With r²SCAN, we obtain for a complex of an O monovacancy and Ti on the Mg site (V<sub>O</sub>–Ti<sub>Mg</sub>) in MgO (Fm-3m, no. 225) (in its lowest form at each charge) (remark: not checked against measurements) a relaxation volume ΔV<sub>rel</sub> of the +1 charge state, Fermi energy at the valence band edge of 3.5 Å3 and a relaxation volume of the defect with charge +1, electron chemical potential at the CBM of 13.3 Å3.

Calculations on a complex of N on the O site and C on the Si site (N<sub>O</sub>–C<sub>Si</sub>) in quartz (SiO<sub>2</sub>) (P3<sub>2</sub>21, no. 154) (in its lowest form at each charge) with r²SCAN (remark: not checked against measurements) yield a relaxation volume ΔV<sub>rel</sub> of the -1 charge state, Fermi energy at the valence band edge of -21.3 Å3, a relaxation volume of the defect with charge -1, electron chemical potential at the CBM of -36.2 Å3, a change in formation energy per unit tensile biaxial strain in the (001) plane for charge state -1 with the Fermi level at the valence band maximum of 77 meV/%, a strain derivative of the defect formation energy for uniaxial stress along [100] (tensile strain positive), charge state -1, E<sub>F</sub> at the VBM, minimum over defect orientations of 5 meV/% and an upper limit over orientations of the formation energy vs. tensile strain slope, uniaxial stress along [100], charge -1, Fermi energy at the valence band edge of 48 meV/%.

With DD-r²SCAN, we obtain for C on O's site next to Si on Al's site in α-Al2O3 (R-3c) (in its lowest form at each charge) (remark: not checked against measurements) a relaxation volume ΔV<sub>rel</sub> of the +1 charge state, Fermi energy at the valence band edge of 2.5 Å3 and a relaxation volume of the defect with charge +1, electron chemical potential at the CBM of 10.5 Å3.

With r²SCAN, we obtain for He<sub>i</sub> diffusion in NbAl<sub>3</sub> (I4/mmm, no. 139) (at the highest saddle for diffusion in three dimensions, He next to 1 Nb and 2 Al) (remark: rough, from a coarse k-mesh) a relaxation volume ΔV<sub>rel</sub> of 11.2 Å3.

With HSE06, we obtain for a complex of Ta on the Hf site and F on the O site (Ta<sub>Hf</sub>–F<sub>O</sub>) in ordered Hf<sub>0.5</sub>Zr<sub>0.5</sub>O<sub>2</sub> (Pc, no. 7) (an ordered alloy, in its lowest form at each charge) (remark: the pair may not be bound; not checked against measurements) a relaxation volume ΔV<sub>rel</sub> of the +1 charge state, Fermi energy at the valence band edge of -1.0 Å3 and a relaxation volume of the defect with charge +1, electron chemical potential at the CBM of 0.8 Å3.

With r²SCAN, we obtain for a complex of an Al monovacancy and O at an interstitial site (V<sub>Al</sub>–O<sub>i</sub>) in Al<sub>5</sub>Mo (R-3c, no. 167) (vacancy on the 18e Al site) a defect relaxation volume (192-site supercell) of 0.6 Å3, a minimum interatomic distance between the defect atom and Al of 1.83 angstrom and a distance from the O defect atom to the center of the vacant site of 1.74 angstrom.

With HSE06, we obtain for a complex of vanadium on the Si site and Sc on the Si site in 4H-SiC (P6<sub>3</sub>mc, no. 186) (in its lowest form at each charge) (remark: not checked against measurements) a relaxation volume ΔV<sub>rel</sub> of the +1 charge state, Fermi energy at the valence band edge of 10.8 Å3, a relaxation volume of the defect with charge +1, electron chemical potential at the CBM of 11.2 Å3, a change in formation energy per unit tensile biaxial strain in the (001) plane for charge state +1 with the Fermi level at the valence band maximum of -368 meV/%, a strain derivative of the defect formation energy for uniaxial stress along [100] (tensile strain positive), charge state +1, E<sub>F</sub> at the VBM, minimum over defect orientations of -163 meV/% and an upper limit over orientations of the formation energy vs. tensile strain slope, uniaxial stress along [100], charge +1, Fermi energy at the valence band edge of -131 meV/%.

With DD-r²SCAN, we obtain for a complex of Zn on the Sn site and N on the O site (Zn<sub>Sn</sub>–N<sub>O</sub>) in rutile SnO<sub>2</sub> (P4<sub>2</sub>/mnm, no. 136) (in its lowest form at each charge) (remark: not checked against measurements) a relaxation volume ΔV<sub>rel</sub> of the 0 charge state of 3.0 Å3.